Simulation summary

L12 NbRu$_{3}$, Si on the Nb site, doped with 25% silicon; LDA; electronic DOS in a window of about ±0.4 eV centered on the Fermi energy: 1.044 states/eV per atom